DFT results

ZnP4 (zinc phosphide) (P2_1/c) by DFT-r2SCAN => density ρ 3.42 g/cc, cohesive energy Ec 3.16 eV per atom
IrV2O6 (iridium vanadium oxide) (P4_2/mnm), double counting: fixed, bands: r2scan, kelvin: 600 by r²SCAN+DMFT at 600 K with a fixed double counting => magnetic-ion character at the poorer band edge in DMFT, set to 0 if gapless or if a wide band determines the gap 0.00 %
Cu3SiO3 (Pmma) by DFT-r2SCAN => density ρ 5.70 g/cc, signed distance to the hull of all other phases (positive above) 201 meV/atom, cohesive energy Ec 4.87 eV per atom, electronic DOS g(EF) 0.17 per eV per atom
CoTiO4 (cobalt titanium oxide) (I4_1md) by r²SCAN+U => formation energy per atom -2.01 eV per atom
CuGa5O8 (copper gallium oxide) (P2_1/m), no spin by DFT-r2SCAN => formation energy per atom -1.88 eV per atom
Cu2OsTaO6 (copper osmium tantalum oxide) (R-3) by r²SCAN+U => formation energy per atom -1.64 eV per atom
In2SiTe5 (P-1), no spin by r²SCAN+rVV10 => density ρ 5.27 g/cc, cohesive energy Ec 3.07 eV per atom
YReN3 (yttrium rhenium nitride) (Pnma), (0 0 1) face by DFT-r2SCAN => surface formation energy 1.30 J/m^2